{"formula": "ZrW2Mo intermetallic", "sg": "P2/m, no. 10", "xc": "GGA-PBEsol", "mean density of states in a window of roughly ±0.2 eV centred on EF [states/eV per atom]": 0.782, "average vF [10⁵ m/s]": 4.964}
{"formula": "lanthanum silver vanadium oxide LaAgV2O6", "sg": "P4/mmm, no. 123", "case": "pressurized to 8 GPa", "xc": "WC", "mean density of states in a window of roughly ±0.2 eV centred on EF [states/eV per atom]": 0.350, "degree of spin polarisation around EF [%]": 13.96, "largest local spin magnetic moment μ_spin [Bohr magnetons]": 0.507}
{"formula": "ReSTe", "case": "ultrathin sheet", "xc": "LDA", "mean density of states in a window of roughly ±0.2 eV centred on EF [states/eV per atom]": 0.741}
{"formula": "YAg2 intermetallic", "sg": "I4/mmm, no. 139", "xc": "r²SCAN", "mean density of states in a window of roughly ±0.2 eV centred on EF [states/eV per atom]": 0.387, "average vF [10⁵ m/s]": 5.997}
{"formula": "zirconium hafnium nitride Zr2HfN3", "sg": "Immm, no. 71", "case": "lattice fixed to that of Zr2TiN3", "xc": "r²SCAN", "mean density of states in a window of roughly ±0.2 eV centred on EF [states/eV per atom]": 0.296}
{"formula": "HgNb2 intermetallic", "sg": "P63/mmc, no. 194", "case": "lattice fixed to that of MgNb2", "xc": "GGA-PBE", "mean density of states in a window of roughly ±0.2 eV centred on EF [states/eV per atom]": 0.566}
{"formula": "hafnium tungsten silicide HfWSi", "sg": "P3m1, no. 156", "xc": "WC", "mean density of states in a window of roughly ±0.2 eV centred on EF [states/eV per atom]": 0.484, "average vF [10⁵ m/s]": 3.488}
{"formula": "PtAuSn8 intermetallic", "sg": "C222, no. 21", "case": "(010)-plane biaxial strain: +2.4%", "xc": "GGA-PBE", "remark": "doubtful", "mean density of states in a window of roughly ±0.2 eV centred on EF [states/eV per atom]": 0.465}
{"formula": "CoFe intermetallic", "sg": "Cmmm, no. 65", "case": "under uniaxial strain of +2.25% in the [001] direction", "lab value": "unstrained Fe0.5Co0.5 (alloy): ordered moment = 2.9 μB (for Fe, neutron diffraction)", "xc": "GGA-PBEsol", "mean density of states in a window of roughly ±0.2 eV centred on EF [states/eV per atom]": 0.890, "average vF [10⁵ m/s]": 3.570, "degree of spin polarisation around EF [%]": -60.48, "largest local spin magnetic moment μ_spin [Bohr magnetons]": 2.560, "strain energy per atom [meV/atom]": 4.326, "applied uniaxial stress (σ > 0 for tension) [GPa]": 6.039}
{"formula": "NiCu2Al2", "sg": "R3m", "xc": "LDA", "mean density of states in a window of roughly ±0.2 eV centred on EF [states/eV per atom]": 0.465}
{"formula": "Hf2Zr2CN3", "sg": "R-3m, no. 166", "xc": "GGA-PBEsol", "mean density of states in a window of roughly ±0.2 eV centred on EF [states/eV per atom]": 0.289}
{"formula": "B2 LuIr", "sg": "Pm-3m", "case": "+0.5% biaxial strain in the (001) plane", "xc": "WC", "remark": "doubtful", "mean density of states in a window of roughly ±0.2 eV centred on EF [states/eV per atom]": 0.223, "average vF [10⁵ m/s]": 2.358}
{"formula": "SrIn2Ag", "sg": "P4/mmm", "case": "-1.5% uniaxial strain along [100]", "xc": "r²SCAN", "mean density of states in a window of roughly ±0.2 eV centred on EF [states/eV per atom]": 0.326, "average vF [10⁵ m/s]": 7.790}
{"formula": "lanthanum cobalt hafnium oxide La2CoHfO6", "sg": "P4/mmm, no. 123", "xc": "AM05", "mean density of states in a window of roughly ±0.2 eV centred on EF [states/eV per atom]": 0.176, "degree of spin polarisation around EF [%]": -20.45, "largest local spin magnetic moment μ_spin [Bohr magnetons]": 0.430}
{"formula": "tantalum molybdenum silicide Ta2MoSi6", "sg": "C222, no. 21", "xc": "SCAN", "mean density of states in a window of roughly ±0.2 eV centred on EF [states/eV per atom]": 0.280}
{"formula": "ordered Hf0.5Ti0.5B", "sg": "P21/m, no. 11", "case": "(001)-plane biaxial strain: -1%", "xc": "GGA-PBEsol", "mean density of states in a window of roughly ±0.2 eV centred on EF [states/eV per atom]": 0.506}